Computed values

formula, symmetry, functional, remark, result
La₂NiS₆Zn, P2₁/c, r2SCAN+rVV10, -, largest atomic moment 0.76 μB; magnetisation 0.00 T; lead of parallel spins over the best other order -17 meV per magnetic atom
Ag₂Mg₂O₅Si, Ibam, DFT-r2SCAN, -, volume 13 Å³/atom
InN₅Ti₃, P2/m, DFT-r2SCAN, -, formation energy -1.3 eV/atom
O₈Ti₅, P1, DFT-HSE06, -, volume 11 Å³/atom
AlS₆V₃, P1̄, DFT-r2SCAN, -, shear modulus 48 GPa; Young's modulus 120 GPa
PoSe₃Sn₄, Pm3̄m, r2SCAN+rVV10, -, bulk modulus 52 GPa
CaF₂OPt, Ama2, DFT-r2SCAN, -, formation energy -2.4 eV/atom
Bi₄Co₂O₉, P1, DFT-r2SCAN, -, net magnetic moment 0.0 μB/atom
Sr3MnO4, Pmn21, DFT-HSE06, -, calculated band gap 2.4 eV
Mg3Sb2As4, I4122, r2SCAN+rVV10, -, calculated least direct gap 1.19 eV
Cr₂O₇Y₂, I4₁/a, r2SCAN+U, -, bulk modulus 209 GPa
LiMo₃O₈Y, P3m1, DFT-HSE06, -, calculated band gap 2.5 eV
C₂FIn₃, P1, DFT-r2SCAN, -, density 5.59 g/cm³; cohesive energy 4.49 eV/atom; states at Fermi level 0.17 per eV per atom
MgSc2ON2, P21/m, DFT-r2SCAN, -, formation energy -2.4 eV/atom
Ti5MoAl2, P-4m2, DFT-PBEsol, -, bulk modulus 135 GPa
SrCeMnCrO6, P21, r2SCAN+U, -, formation energy -2.9 eV/atom
PdVZn₆, P4/mmm, DFT-PBEsol, -, bulk modulus 121 GPa
Li2BiIO5, P-1, DFT-r2SCAN, -, density 5.89 g/cm³; energy above competing phases 101 meV/atom; cohesive energy 3.56 eV/atom
B₂In₃Ti₄, Cmmm, DFT-r2SCAN, the magnetic order is undecided, largest atomic moment 0.51 μB; magnetisation 0.00 T; size of the spin polarisation at Fermi level 0.00 %; lead of parallel spins over the best other order -3 meV per magnetic atom
B₄Ir₉Mn₃, R3m, DFT-r2SCAN, -, shear modulus 135 GPa; Young's modulus 346 GPa
F₇HfTi, Amm2, r2SCAN+U, -, formation energy -3.8 eV/atom
Cd₂N₃Ta, Cmc2₁, B3LYP, -, net magnetic moment 0.0 μB/atom
Cu3O4, P21/c, r2SCAN+U+rVV10, -, largest atomic moment 0.57 μB; magnetisation 0.00 T; lead of parallel spins over the best other order -1 meV per magnetic atom
CdGa₄O₈Sr, Imm2, G0W0 from r2SCAN, -, least direct gap by G0W0 from r2SCAN 4.75 eV; excess of the least direct gap over the band gap by G0W0 from r2SCAN 0.08 eV